First-principles data

PH2 on θ-CuAl2(101), Al/Cu termination by rev-vdW-DF2 (remark: this method missed its lab check) -> formation energy relative to PH3(g) and H2(g) -0.81 eV